Calculated properties

crystal & space group & functional & highest lattice vibrational frequency [cm^-1] & highest longitudinal-optic mode frequency at the Brillouin zone centre [cm^-1] & first moment of the normalized phonon density of states [cm^-1] & T$_{D}$ derived from the average phonon frequency [K] & max. phononic bandgap width [cm^-1] & E$_{ZPE}$ [meV atom⁻¹] \\
\hline
BaAu$_{2}$SnSeS$_{3}$ & P1 & r²SCAN+rVV10 & 348 & 348 & 153 & 294 & 64 & 28.5 \\